transition-state theory on rev-vdW-DF2//r²SCAN+rVV10 run on Si(100)(2×1)-H, one H atop each dimer atom, etch step H2O2(g) → H2O (near the surface, with no covalent bond to it) + O (on the site's own Si and its neighbour Si), with the surface's Si-Si parted (the first reaction of H2O2 near the Si-H end group's bond of (*Si)2(*SiH)SiH), surface unit cell of 1.18 nm² (remark: r2SCAN+rVV10 missed its lab check on barriers; another bond may react more easily) finished: log10 of the rate of crossing the barrier in s⁻¹ (from the gas at 1 Torr, per free site, 25 °C) = -4.2, log10 of the rate of crossing the barrier in s⁻¹ (from the gas at 1 Torr, per free site, 250 °C) = -1.3, log10 of the rate of crossing the barrier in s⁻¹ (from the gas at 1 Torr, per free site, 600 °C) = 0.4, log10 of the rate constant of crossing the barrier in s⁻¹ (from the adsorbed state, 25 °C) = 2.1, log10 of the rate constant of crossing the barrier in s⁻¹ (from the adsorbed state, 250 °C) = 6.5, log10 of the rate constant of crossing the barrier in s⁻¹ (from the adsorbed state, 600 °C) = 8.9